| Compound | Symmetry | System | Theory | Remark | Result | measured |
|---|---|---|---|---|---|---|
| ordered Ga0.8Al0.2P0.8As0.2 | Imm2, orthorhombic | (001) in-plane biaxial strain of +0.8% | PBEsol | - | directionally averaged hole effective mass (harmonic mean) 0.208 mₑ; energy difference ΔE with respect to the unstrained lattice 0.976 meV per atom; mean in-plane stress σ∥ (positive = tensile) 1.032 GPa | - |
| sodium silver chloride (NaAgCl2) | P3m1, trigonal | - | PBE | doubtful | directionally averaged hole effective mass (harmonic mean) 1.550 mₑ | - |
| WMoS3Se | Cm | +1.5% biaxial strain in the (100) plane | GFN1-xTB (tight binding) | doubtful: it relaxed to a cell whose proportions differ from the given one's by over 8% | directionally averaged hole effective mass (harmonic mean) 0.782 mₑ; energy difference ΔE with respect to the unstrained lattice 4.909 meV per atom; mean in-plane stress σ∥ (positive = tensile) 2.906 GPa | - |
| lead hafnium oxide (PbHfO3) | Amm2, orthorhombic | - | r2SCAN | - | directionally averaged hole effective mass (harmonic mean) 0.590 mₑ | - |
| arsenopyrite FeAsS | - | (100) in-plane biaxial strain of -3% | r2SCAN | doubtful | directionally averaged hole effective mass (harmonic mean) 1.684 mₑ | - |
| Mg2SeSO8 | Amm2 | - | PBEsol+U | - | directionally averaged hole effective mass (harmonic mean) 2.181 mₑ | - |
| ordered YSc0.5Al0.5N2 | R-3m, rhombohedral | - | PBE | - | directionally averaged hole effective mass (harmonic mean) 0.409 mₑ; isotropic shear modulus μ (Hill approximation) 103.0 GPa; modulus of elasticity (Hill average) 259.4 GPa; single-crystal elastic constant C11 325.2 GPa; single-crystal elastic constant C12 122.8 GPa | - |
| PbSi4C5 | R3m | - | PBE | - | directionally averaged hole effective mass (harmonic mean) 0.608 mₑ | - |
| zinc lead oxide (ZnPbO2) | P4mm, tetragonal | uniaxially strained by -3% along [100] | GLLB-SC | doubtful | directionally averaged hole effective mass (harmonic mean) 0.818 mₑ | - |
| lutetium aluminum oxide (LuAl3O6) | R3, rhombohedral | uniaxially strained by -0.8% along [1-100] | PBE | doubtful | directionally averaged hole effective mass (harmonic mean) 2.437 mₑ | - |
| willemite-II Si3N4 | I-43d, cubic | applied [001]–[110] shear of +1.12% | r2SCAN+D4 | doubtful | directionally averaged hole effective mass (harmonic mean) 1.291 mₑ | - |
| ordered In0.5Al1.5O3 | R3, rhombohedral | - | PBE | - | directionally averaged hole effective mass (harmonic mean) 2.140 mₑ | - |
| natroxalate (NaCO2) | - | uniaxially strained by +1% along [010] | GLLB-SC | doubtful: the differences between the cells may be largely numerical noise or rounding | directionally averaged hole effective mass (harmonic mean) 3.106 mₑ | - |
| K2Ca2AsBi | P4mm | - | LAK | doubtful | directionally averaged hole effective mass (harmonic mean) 1.536 mₑ | - |
| TiO2-II | Pbcn, orthorhombic | (100) in-plane biaxial strain of +0.75% | GFN1-xTB (tight binding) | - | directionally averaged hole effective mass (harmonic mean) 1.165 mₑ; energy difference ΔE with respect to the unstrained lattice 1.003 meV per atom; mean in-plane stress σ∥ (positive = tensile) 2.315 GPa | unstrained TiO2 (anatase, I41/amd): hole mass = 0.8 m_e (298 K) |
| lithium copper bromide (Li2CuBr3) | P-3m1, trigonal | - | PBE+D3(BJ) | doubtful | directionally averaged hole effective mass (harmonic mean) 1.808 mₑ | - |
| GaPO4 | I-4, tetragonal | uniaxially strained by +1.2% along [110] | rSCAN | doubtful | directionally averaged hole effective mass (harmonic mean) 4.728 mₑ | - |
| sodium zinc vanadium oxide (NaZnVO4) | Cmcm, orthorhombic | - | PBE | doubtful | directionally averaged hole effective mass (harmonic mean) 1.984 mₑ | - |
| GaScO3 | P3m1 | - | PBE | - | directionally averaged hole effective mass (harmonic mean) 1.104 mₑ | - |
| hafnium vanadium oxide (HfVO4) | P-4m2, tetragonal | - | PBEsol+U | doubtful | directionally averaged hole effective mass (harmonic mean) 1.893 mₑ | - |
| indium aluminum cadmium oxide (InAlCdO4) | R3m, rhombohedral | cell parameters taken from InAlZnO4 | PBEsol | doubtful | directionally averaged hole effective mass (harmonic mean) 2.425 mₑ | - |
| ZrTiO4 | Pmmm | +2% uniaxial strain along [001] | GLLB-SC | - | directionally averaged hole effective mass (harmonic mean) 2.927 mₑ | - |
| S | P3221, trigonal | - | PBEsol+D3 | - | directionally averaged hole effective mass (harmonic mean) 1.378 mₑ | - |
| indium aluminum oxide (InAlO3) | R-3c, rhombohedral | - | r2SCAN+D4 | - | directionally averaged hole effective mass (harmonic mean) 6.055 mₑ | - |
| YAl4N5 | R-3m | - | PBE | - | directionally averaged hole effective mass (harmonic mean) 0.438 mₑ | - |
| Zr2BiAs3S12 | Pm, monoclinic | - | r2SCAN | doubtful | directionally averaged hole effective mass (harmonic mean) 1.553 mₑ | - |
| potassium tantalum oxide (KTaO3) | R-3, rhombohedral | - | GLLB-SC | - | directionally averaged hole effective mass (harmonic mean) 2.638 mₑ | - |
| ordered Mo0.75W0.25S2 | Imm2, orthorhombic | uniaxially strained by -0.75% along [001] | GFN1-xTB (tight binding) | doubtful | directionally averaged hole effective mass (harmonic mean) 1.200 mₑ | - |
| YGaAl4N6 | Cm | - | GLLB-SC | doubtful | directionally averaged hole effective mass (harmonic mean) 4.057 mₑ | - |
| CsAlO2 | Fd-3m | - | GLLB-SC | doubtful | directionally averaged hole effective mass (harmonic mean) 1.929 mₑ | - |
| β-K2CO3 | C2/c, monoclinic | under uniaxial strain of +1.5% in the [010] direction, other dimensions fixed | r2SCAN | doubtful | directionally averaged hole effective mass (harmonic mean) 4.824 mₑ | - |
| alpha-berlinite (AlPO4) | - | applied [1-100]–[11-20] shear of +1.2% | PBE | doubtful | directionally averaged hole effective mass (harmonic mean) 4.029 mₑ | - |